Simulation summary

ordered Ge0.75Si0.25(110) slab [P21/m, monoclinic], slab thickness 10.1 Å, H-passivated by LDA -> ionization energy 4.70 eV
CaPSe3 [P21/c], (110) surface, 9.0 Å film by HSE06 -> ionization energy 5.71 eV